Computed values

| Compound | Case | Functional | Remark | Mean reaction energy per molecule [eV] | Reaction energy of putting back the most weakly held molecule [eV] |
|---|---|---|---|---|---|
| clean (100) surface of TiN | full inhibitor layer of thiophene (bound by thiophene → C4H3S* + ½ H2), surface cell area 1.78 nm², 3.9 molecules nm⁻² | RPBE//r2SCAN+rVV10 | r2SCAN+rVV10 missed its lab check on layers' densities and losses; its electronic state is in doubt; this layer may not form | 0.73 | 1.04 |
| amorphous SiO₂ with 4.1×10¹⁴ OH/cm² | full inhibitor layer of butyltrihydroxysilane (bound by Si(nBu)(OH)3 + H* → SiC4H11O2* + H2O), surface cell area 1.45 nm², 2.8 molecules nm⁻² | rev-vdW-DF2//r2SCAN+rVV10 | r2SCAN+rVV10 missed its lab check on layers' densities and losses; one patch of a glass that a learned potential made; the slab has a lower form | -0.76 | -0.86 |
| amorphous Al2O3 with 7.2 OH per nm² | full inhibitor layer of (diethylamino)trimethylsilane (bound by SiMe3(NEt2) + H* → SiC3H9* + C4H11N), 1.11 nm² cell, 2.7 molecules per nm² | r2SCAN+rVV10 | this method missed its lab check on layers' densities and losses; one patch of a glass that a learned potential made; the slab has a lower form; this layer may not form | -1.12 | -1.02 |
| clean C54-TiSi₂(001) surface | full inhibitor layer of ethanol (bound by EtOH → C2H5O* + H*), surface cell area 1.57 nm², 5.1 molecules nm⁻² | rev-vdW-DF2//r2SCAN+rVV10 | r2SCAN+rVV10 missed its lab check on layers' densities and losses; the slab has a lower form | -1.74 | -0.96 |